Relaxed structures from a DFT study of Cu on Pt's site at the 1/2⟨110⟩ 60° dislocation in Pt (Fm-3m)

They can include metastable forms and reference structures, such as a clean host or a free molecule. Learned potentials proposed many of the starting structures, and made any amorphous part.

The defect in the dipole's cell (CuPt629), relaxed in PBEsol with the first 429 atoms held:
630
Lattice="42.2779 0 -0.6929 1.1936 27.1104 0.6847 0 0 8.3149" pbc="T T T"
Pt 24.826 0.915 -0.37
Pt 19.886 1.14 -0.294
Pt 26.504 3.087 -0.287
Pt 14.929 1.365 -0.198
Pt 28.166 5.28 -0.194
Pt 23.306 5.441 -0.23
Pt 25.012 7.633 -0.173
Pt 39.349 7.726 -0.17
Pt 31.406 2.979 -0.138
Pt 41.211 3.319 -0.053
Pt 33.006 5.25 -0.098
Pt 37.839 5.403 -0.083
Pt 29.799 7.508 -0.136
Pt 34.577 7.553 -0.115
Pt 26.667 9.852 -0.117
Pt 36.293 3.096 -0.031
Pt 23.578 12.271 -0.046
Pt 20.491 14.74 0.061
Pt 22.11 16.962 0.119
Pt 6.497 8.136 0.16
Pt 23.827 19.183 0.162
Pt 19.104 19.406 0.208
Pt 20.867 21.591 0.25
Pt 3.283 10.302 0.276
Pt 22.611 23.738 0.27
Pt 24.325 25.874 0.278
Pt 1.832 7.935 0.397
Pt 19.376 26.111 0.375
Pt 3.902 3.552 0.641
Pt 0.425 5.613 0.55
Pt 2.385 1.282 0.67
Pt 5.384 5.79 0.67
Pt 7.409 1.505 0.841
Pt 27.291 0.828 1.023
Pt 22.359 1.022 1.047
Pt 17.409 1.259 1.143
Pt 24.053 3.176 1.091
Pt 12.444 1.446 1.191
Pt 28.954 3.017 1.151
Pt 19.124 3.394 1.151
Pt 9.064 3.68 1.159
Pt 30.59 5.237 1.244
Pt 25.738 5.352 1.16
Pt 20.866 5.542 1.173
Pt 15.929 5.752 1.247
Pt 27.405 7.556 1.227
Pt 22.625 7.728 1.214
Pt 41.734 7.829 1.162
Pt 33.849 3.011 1.324
Pt 14.135 3.605 1.255
Pt 35.419 5.313 1.308
Pt 40.266 5.507 1.277
Pt 10.762 5.854 1.346
Pt 32.19 7.507 1.269
Pt 36.963 7.631 1.253
Pt 17.899 7.949 1.26
Pt 13.284 8.148 1.343
Pt 29.034 9.793 1.27
Pt 24.306 9.941 1.27
Pt 19.616 10.17 1.302
Pt 25.925 12.167 1.324
Pt 42.171 1.156 1.377
Pt 38.747 3.204 1.353
Pt 8.763 8.133 1.436
Pt 14.958 10.408 1.369
Pt 21.236 12.392 1.36
Pt 16.558 12.638 1.411
Pt 22.828 14.614 1.423
Pt 2.049 26.11 1.411
Pt 7.009 26.345 1.436
Pt 10.299 10.499 1.458
Pt 11.866 12.784 1.473
Pt 18.149 14.861 1.467
Pt 13.451 15.044 1.499
Pt 8.742 15.061 1.545
Pt 19.773 17.083 1.526
Pt 15.062 17.283 1.539
Pt 10.327 17.362 1.539
Pt 7.154 19.589 1.536
Pt 3.893 21.74 1.505
Pt 8.726 21.892 1.52
Pt 5.439 24.047 1.453
Pt 5.625 10.413 1.583
Pt 7.17 12.741 1.56
Pt 4.032 14.919 1.631
Pt 5.595 17.263 1.58
Pt 21.477 19.298 1.577
Pt 16.719 19.502 1.596
Pt 11.931 19.631 1.558
Pt 23.322 21.483 1.603
Pt 13.566 21.857 1.617
Pt 25.098 23.625 1.606
Pt 10.327 24.161 1.561
Pt 4.186 8.041 1.68
Pt 0.937 10.184 1.742
Pt 2.468 12.557 1.679
Pt 18.426 21.693 1.653
Pt 20.14 23.853 1.695
Pt 15.229 24.049 1.711
Pt 21.849 25.993 1.715
Pt 11.971 26.372 1.709
Pt 16.908 26.219 1.792
Pt 2.878 5.714 1.933
Pt 1.406 3.435 2.005
Pt 4.893 1.414 2.082
Pt 6.46 3.672 2.175
Pt 24.826 0.915 2.402
Pt 19.886 1.14 2.478
Pt 9.943 1.492 2.474
Pt 26.504 3.087 2.484
Pt 21.594 3.28 2.498
Pt 23.306 5.441 2.541
Pt 14.929 1.365 2.573
Pt 31.406 2.979 2.634
Pt 16.637 3.508 2.587
Pt 28.166 5.28 2.577
Pt 18.411 5.65 2.59
Pt 8.079 5.824 2.644
Pt 29.799 7.508 2.636
Pt 25.012 7.633 2.599
Pt 39.349 7.726 2.602
Pt 20.252 7.835 2.617
Pt 36.293 3.096 2.741
Pt 41.211 3.319 2.719
Pt 11.615 3.668 2.662
Pt 33.006 5.25 2.674
Pt 37.839 5.403 2.688
Pt 13.394 5.828 2.683
Pt 34.577 7.553 2.657
Pt 15.576 8.061 2.684
Pt 26.667 9.852 2.654
Pt 21.955 10.049 2.667
Pt 17.285 10.295 2.717
Pt 23.578 12.271 2.726
Pt 11.017 8.177 2.773
Pt 12.629 10.482 2.798
Pt 18.898 12.518 2.77
Pt 14.214 12.732 2.826
Pt 20.491 14.74 2.833
Pt 2.986 23.939 2.84
Pt 4.534 26.236 2.789
Pt 6.497 8.136 2.932
Pt 7.97 10.47 2.898
Pt 9.519 12.784 2.899
Pt 15.803 14.967 2.87
Pt 11.096 15.078 2.904
Pt 22.11 16.962 2.891
Pt 17.423 17.193 2.923
Pt 7.96 17.331 2.938
Pt 12.695 17.344 2.923
Pt 23.827 19.183 2.934
Pt 4.767 19.512 2.939
Pt 9.541 19.634 2.925
Pt 6.312 21.83 2.886
Pt 11.142 21.902 2.95
Pt 7.883 24.131 2.87
Pt 9.486 26.403 2.935
Pt 3.283 10.302 3.048
Pt 4.817 12.664 3.001
Pt 6.387 15.004 2.968
Pt 19.104 19.406 2.98
Pt 14.325 19.58 2.967
Pt 20.867 21.591 3.021
Pt 15.994 21.783 3.035
Pt 22.611 23.738 3.042
Pt 12.779 24.121 3.044
Pt 24.325 25.874 3.05
Pt 17.681 23.958 3.103
Pt 19.376 26.111 3.147
Pt 1.832 7.935 3.169
Pt 14.443 26.308 3.173
Pt 0.425 5.613 3.322
Pt 2.385 1.282 3.441
Pt 3.902 3.552 3.412
Pt 5.385 5.79 3.442
Pt 7.409 1.505 3.613
Pt 27.291 0.828 3.794
Pt 22.359 1.022 3.818
Pt 17.409 1.259 3.915
Pt 28.954 3.017 3.923
Pt 24.053 3.176 3.863
Pt 19.124 3.394 3.923
Pt 9.064 3.68 3.931
Pt 25.738 5.352 3.931
Pt 20.866 5.543 3.944
Pt 41.734 7.829 3.933
Pt 12.444 1.446 3.963
Pt 14.135 3.605 4.027
Pt 30.59 5.237 4.016
Pt 40.266 5.507 4.048
Pt 15.929 5.752 4.018
Pt 32.19 7.507 4.04
Pt 27.405 7.556 3.998
Pt 36.963 7.631 4.025
Pt 22.625 7.728 3.986
Pt 17.9 7.949 4.032
Pt 29.034 9.793 4.042
Pt 24.306 9.941 4.042
Pt 42.171 1.156 4.149
Pt 33.849 3.011 4.096
Pt 38.747 3.204 4.125
Pt 35.419 5.313 4.079
Pt 10.763 5.854 4.118
Pt 13.284 8.148 4.114
Pt 19.616 10.17 4.074
Pt 14.958 10.408 4.14
Pt 25.925 12.167 4.095
Pt 21.236 12.392 4.132
Pt 8.763 8.133 4.208
Pt 10.299 10.499 4.23
Pt 16.558 12.638 4.183
Pt 11.866 12.784 4.245
Pt 22.828 14.614 4.195
Pt 18.149 14.861 4.239
Pt 5.439 24.047 4.225
Pt 2.049 26.11 4.182
Pt 7.009 26.345 4.208
Pt 7.17 12.741 4.331
Pt 13.451 15.044 4.271
Pt 8.742 15.061 4.316
Pt 19.773 17.083 4.298
Pt 15.062 17.283 4.311
Pt 10.327 17.362 4.311
Pt 21.477 19.298 4.349
Pt 7.153 19.589 4.308
Pt 11.931 19.631 4.33
Pt 3.893 21.74 4.277
Pt 8.726 21.892 4.292
Pt 10.327 24.161 4.332
Pt 5.625 10.413 4.355
Pt 2.468 12.557 4.45
Pt 4.032 14.919 4.403
Pt 5.595 17.263 4.352
Pt 16.719 19.502 4.367
Pt 23.322 21.483 4.375
Pt 18.426 21.693 4.425
Pt 13.566 21.857 4.389
Pt 25.097 23.625 4.377
Pt 4.186 8.041 4.452
Pt 0.937 10.184 4.514
Pt 20.14 23.853 4.467
Pt 15.229 24.049 4.482
Pt 21.849 25.992 4.487
Pt 11.971 26.372 4.48
Pt 16.908 26.219 4.564
Pt 2.878 5.714 4.705
Pt 1.406 3.435 4.777
Pt 4.894 1.414 4.854
Pt 6.46 3.672 4.947
Pt 24.826 0.915 5.174
Pt 19.886 1.14 5.25
Pt 9.943 1.492 5.246
Pt 14.929 1.365 5.345
Pt 26.504 3.087 5.256
Pt 21.594 3.28 5.27
Pt 28.166 5.28 5.349
Pt 23.306 5.441 5.313
Pt 31.406 2.979 5.406
Pt 16.638 3.508 5.359
Pt 11.615 3.668 5.433
Pt 33.006 5.25 5.445
Pt 18.412 5.65 5.362
Pt 8.079 5.824 5.416
Pt 29.799 7.508 5.408
Pt 25.012 7.633 5.37
Pt 34.577 7.553 5.428
Pt 39.349 7.726 5.373
Pt 20.252 7.835 5.389
Pt 26.667 9.852 5.426
Pt 21.955 10.049 5.439
Pt 36.293 3.096 5.513
Pt 41.211 3.319 5.491
Pt 37.839 5.403 5.46
Pt 13.394 5.828 5.455
Pt 15.576 8.061 5.456
Pt 11.017 8.177 5.545
Pt 17.285 10.295 5.489
Pt 23.578 12.271 5.498
Pt 18.898 12.518 5.542
Pt 12.629 10.482 5.569
Pt 14.214 12.732 5.597
Pt 20.491 14.74 5.604
Pt 15.803 14.967 5.641
Pt 2.986 23.939 5.612
Pt 7.883 24.131 5.642
Pt 4.534 26.236 5.56
Pt 6.497 8.136 5.703
Pt 7.97 10.47 5.67
Pt 9.519 12.784 5.67
Pt 6.387 15.004 5.739
Pt 11.096 15.078 5.675
Pt 22.11 16.962 5.663
Pt 17.423 17.193 5.695
Pt 7.96 17.331 5.71
Pt 12.695 17.344 5.695
Pt 23.827 19.183 5.705
Pt 4.767 19.512 5.711
Pt 9.541 19.634 5.697
Pt 14.325 19.58 5.739
Pt 6.312 21.83 5.658
Pt 11.142 21.902 5.722
Pt 9.486 26.403 5.706
Pt 3.283 10.302 5.819
Pt 4.817 12.664 5.772
Pt 19.104 19.406 5.751
Pt 20.867 21.591 5.793
Pt 15.994 21.783 5.807
Pt 22.61 23.738 5.813
Pt 12.779 24.121 5.815
Pt 24.325 25.874 5.822
Pt 1.832 7.935 5.94
Pt 17.68 23.958 5.875
Pt 19.376 26.111 5.919
Pt 14.443 26.308 5.944
Pt 0.425 5.613 6.093
Pt 2.385 1.282 6.213
Pt 3.902 3.552 6.184
Pt 5.385 5.79 6.213
Pt 7.409 1.505 6.384
Pt 27.291 0.828 6.566
Pt 22.359 1.022 6.59
Pt 24.053 3.176 6.634
Pt 17.409 1.259 6.687
Pt 12.444 1.446 6.735
Pt 28.954 3.017 6.695
Pt 19.124 3.394 6.695
Pt 9.064 3.68 6.702
Pt 25.738 5.352 6.703
Pt 20.866 5.543 6.716
Pt 41.734 7.829 6.705
Pt 14.135 3.605 6.798
Pt 30.59 5.237 6.788
Pt 40.266 5.507 6.82
Pt 15.929 5.752 6.79
Pt 32.19 7.507 6.812
Pt 27.405 7.556 6.77
Pt 36.963 7.631 6.797
Pt 22.625 7.728 6.758
Pt 17.9 7.949 6.803
Pt 29.034 9.793 6.814
Pt 24.306 9.941 6.814
Pt 19.616 10.17 6.846
Pt 42.171 1.156 6.921
Pt 33.849 3.011 6.867
Pt 38.747 3.204 6.897
Pt 35.419 5.313 6.851
Pt 10.762 5.854 6.889
Pt 13.284 8.148 6.886
Pt 14.958 10.408 6.912
Pt 25.925 12.167 6.867
Pt 21.236 12.392 6.904
Pt 8.763 8.133 6.98
Pt 10.299 10.499 7.002
Pt 16.558 12.638 6.954
Pt 11.866 12.784 7.017
Pt 22.828 14.614 6.966
Pt 18.149 14.861 7.011
Pt 13.451 15.044 7.042
Pt 3.893 21.74 7.048
Pt 5.439 24.047 6.996
Pt 2.049 26.11 6.954
Pt 7.009 26.345 6.979
Pt 5.625 10.413 7.126
Pt 7.17 12.741 7.103
Pt 8.742 15.061 7.088
Pt 19.773 17.083 7.07
Pt 5.595 17.263 7.123
Pt 15.062 17.283 7.083
Pt 10.327 17.362 7.083
Pt 21.477 19.298 7.12
Pt 16.719 19.502 7.139
Pt 7.153 19.589 7.08
Pt 11.931 19.631 7.101
Pt 23.322 21.483 7.147
Pt 8.726 21.892 7.063
Pt 25.097 23.625 7.149
Pt 10.327 24.161 7.104
Pt 4.186 8.041 7.224
Pt 2.468 12.557 7.222
Pt 4.032 14.919 7.174
Pt 18.426 21.693 7.196
Pt 13.566 21.857 7.16
Pt 20.14 23.853 7.239
Pt 0.937 10.184 7.286
Pt 15.229 24.049 7.254
Pt 21.849 25.992 7.259
Pt 16.908 26.219 7.336
Pt 11.971 26.372 7.252
Pt 1.406 3.435 7.549
Pt 2.878 5.714 7.477
Pt 4.893 1.414 7.625
Pt 6.46 3.672 7.718
Pt 9.943 1.492 8.018
Pt 21.594 3.28 8.042
Pt 16.637 3.508 8.131
Pt 18.411 5.65 8.134
Pt 11.615 3.668 8.205
Pt 8.079 5.824 8.187
Pt 13.393 5.828 8.227
Pt 20.252 7.835 8.16
Pt 15.576 8.061 8.227
Pt 21.955 10.049 8.211
Pt 11.017 8.177 8.317
Pt 17.285 10.295 8.261
Pt 12.629 10.482 8.341
Pt 18.898 12.518 8.314
Pt 4.533 26.236 8.332
Pt 7.97 10.47 8.442
Pt 14.214 12.732 8.369
Pt 9.519 12.784 8.442
Pt 15.803 14.967 8.413
Pt 11.096 15.078 8.447
Pt 6.312 21.83 8.429
Pt 2.986 23.939 8.384
Pt 7.883 24.131 8.414
Pt 4.817 12.664 8.544
Pt 6.387 15.004 8.511
Pt 17.423 17.193 8.467
Pt 7.96 17.331 8.482
Pt 12.695 17.344 8.467
Pt 4.767 19.512 8.483
Pt 9.541 19.634 8.468
Pt 14.325 19.58 8.511
Pt 11.142 21.902 8.493
Pt 9.485 26.403 8.478
Pt 15.994 21.783 8.578
Pt 17.68 23.958 8.647
Pt 12.779 24.121 8.587
Pt 14.443 26.308 8.716
Pt 29.763 0.766 -0.285
Pt 40.859 10.075 -0.264
Pt 42.398 12.444 -0.335
Pt 39.256 14.596 -0.257
Pt 36.134 9.884 -0.16
Pt 37.696 12.233 -0.212
Pt 31.404 9.778 -0.117
Pt 28.278 12.093 -0.077
Pt 32.989 12.084 -0.122
Pt 29.863 14.354 -0.05
Pt 34.558 14.422 -0.139
Pt 34.724 0.795 -0.012
Pt 39.683 1.031 0.012
Pt 25.169 14.497 0.011
Pt 31.436 16.643 -0.037
Pt 32.992 19.005 -0.016
Pt 26.772 16.729 0.055
Pt 28.454 18.988 0.079
Pt 30.975 21.28 0.082
Pt 25.807 21.381 0.175
Pt 27.601 23.53 0.169
Pt 29.291 25.691 0.234
Pt 32.668 23.461 0.266
Pt 34.325 25.63 0.584
Pt 36.327 21.344 0.747
Pt 37.822 23.584 0.787
Pt 42.796 23.823 0.781
Pt 39.343 25.858 0.754
Pt 41.299 21.529 0.869
Pt 39.882 19.21 1.01
Pt 40.048 12.333 1.115
Pt 41.605 14.705 1.062
Pt 38.43 16.855 1.137
Pt 38.498 9.971 1.181
Pt 35.342 12.144 1.224
Pt 36.91 14.48 1.196
Pt 35.236 18.993 1.234
Pt 32.25 0.737 1.262
Pt 33.77 9.813 1.255
Pt 30.633 12.061 1.29
Pt 32.21 14.359 1.296
Pt 33.758 16.677 1.297
Pt 37.199 0.906 1.406
Pt 27.515 14.404 1.369
Pt 29.101 16.656 1.397
Pt 30.719 18.96 1.431
Pt 24.443 16.84 1.477
Pt 26.161 19.073 1.514
Pt 28.343 21.307 1.512
Pt 33.647 21.305 1.539
Pt 30.12 23.47 1.536
Pt 2.377 19.419 1.589
Pt 26.805 25.77 1.621
Pt 0.866 17.072 1.682
Pt 31.792 25.648 1.723
Pt 35.271 23.462 2.023
Pt 36.839 25.725 2.115
Pt 41.838 25.986 2.124
Pt 40.322 23.705 2.191
Pt 42.267 19.316 2.33
Pt 38.849 21.423 2.261
Pt 42.397 12.443 2.437
Pt 40.784 16.961 2.444
Pt 29.763 0.766 2.487
Pt 40.859 10.075 2.508
Pt 39.257 14.592 2.512
Pt 37.53 19.102 2.502
Pt 36.133 9.879 2.613
Pt 32.988 12.084 2.649
Pt 37.697 12.22 2.562
Pt 34.558 14.406 2.635
Pt 36.099 16.734 2.614
Pt 31.403 9.779 2.654
Pt 28.278 12.093 2.695
Pt 29.863 14.354 2.722
Pt 31.429 16.643 2.739
Pt 34.724 0.796 2.76
Pt 39.684 1.032 2.784
Pt 25.169 14.497 2.783
Pt 26.771 16.728 2.827
Pt 32.99 19.001 2.76
Pt 28.461 18.99 2.86
Pt 30.972 21.283 2.852
Pt 25.806 21.382 2.947
Pt 1.463 21.638 2.914
Pt 27.601 23.53 2.941
Pt 3.229 17.174 3.009
Pt 32.672 23.458 3.035
Pt 29.291 25.692 3.005
Pt 1.678 14.816 3.076
Pt 34.327 25.632 3.357
Pt 36.345 21.34 3.524
Pt 39.346 25.858 3.527
Pt 41.303 21.531 3.644
Pt 37.829 23.585 3.558
Pt 42.797 23.824 3.554
Pt 41.605 14.705 3.833
Pt 39.897 19.209 3.783
Pt 40.048 12.332 3.888
Pt 38.436 16.846 3.916
Pt 32.25 0.736 4.034
Pt 33.77 9.814 4.027
Pt 38.498 9.971 3.954
Pt 35.342 12.143 3.999
Pt 36.91 14.479 3.963
Pt 30.633 12.062 4.062
Pt 27.514 14.405 4.14
Pt 32.211 14.361 4.069
Pt 33.758 16.683 4.073
Pt 35.236 19.005 4.069
Pt 37.197 0.905 4.178
Pt 29.104 16.656 4.172
Pt 24.443 16.839 4.248
Pt 30.738 18.964 4.204
Pt 26.159 19.072 4.281
Pt 28.342 21.309 4.286
Pt 33.649 21.307 4.313
Pt 30.122 23.472 4.307
Pt 2.376 19.419 4.358
Pt 26.805 25.77 4.393
Pt 0.865 17.072 4.453
Pt 31.793 25.649 4.493
Pt 35.275 23.455 4.798
Pt 36.837 25.723 4.886
Pt 41.837 25.985 4.896
Pt 38.832 21.416 5.035
Pt 40.316 23.7 4.963
Pt 42.271 19.316 5.106
Pt 42.398 12.443 5.209
Pt 40.786 16.964 5.218
Pt 29.763 0.767 5.259
Pt 40.859 10.075 5.279
Pt 37.695 12.232 5.336
Pt 39.257 14.592 5.285
Pt 37.529 19.096 5.282
Pt 31.403 9.778 5.426
Pt 36.134 9.884 5.385
Pt 32.989 12.085 5.421
Pt 34.559 14.422 5.409
Pt 36.093 16.765 5.395
Pt 34.724 0.795 5.532
Pt 28.278 12.093 5.466
Pt 29.863 14.355 5.493
Pt 31.441 16.645 5.513
Pt 39.678 1.027 5.556
Pt 25.17 14.497 5.554
Pt 26.773 16.728 5.598
Pt 28.455 18.989 5.628
Pt 33.029 19.014 5.57
Pt 30.968 21.284 5.625
Pt 25.806 21.381 5.719
Pt 1.463 21.637 5.687
Pt 27.601 23.53 5.712
Pt 1.677 14.815 5.848
Pt 3.228 17.175 5.78
Pt 32.672 23.461 5.805
Pt 29.292 25.691 5.777
Pt 34.326 25.63 6.129
Pt 36.292 21.294 6.295
Pt 37.814 23.574 6.333
Pt 42.794 23.822 6.325
Pt 39.338 25.852 6.299
Pt 41.295 21.528 6.413
Pt 41.605 14.706 6.605
Pt 39.883 19.209 6.561
Pt 38.498 9.974 6.725
Pt 40.049 12.334 6.659
Pt 36.907 14.503 6.736
Pt 38.438 16.853 6.688
Pt 32.25 0.736 6.805
Pt 33.77 9.814 6.798
Pt 30.632 12.06 6.833
Pt 35.342 12.153 6.769
Pt 32.208 14.354 6.839
Pt 33.772 16.705 6.843
Cu 35.236 18.987 6.813
Pt 37.197 0.904 6.95
Pt 27.515 14.405 6.912
Pt 29.105 16.656 6.941
Pt 24.443 16.839 7.02
Pt 30.734 18.96 6.964
Pt 26.156 19.072 7.054
Pt 2.379 19.419 7.131
Pt 28.344 21.308 7.057
Pt 33.622 21.292 7.078
Pt 30.121 23.471 7.08
Pt 0.866 17.071 7.225
Pt 26.806 25.769 7.165
Pt 31.791 25.649 7.265
Pt 35.26 23.445 7.562
Pt 40.316 23.702 7.734
Pt 36.832 25.719 7.659
Pt 41.836 25.985 7.667
Pt 38.833 21.421 7.803
Pt 42.268 19.316 7.875
Pt 40.787 16.965 7.991
Pt 37.483 19.115 8.01
Pt 36.092 16.761 8.143
Pt 1.461 21.638 8.458
Pt 1.678 14.815 8.619
Pt 3.229 17.174 8.552
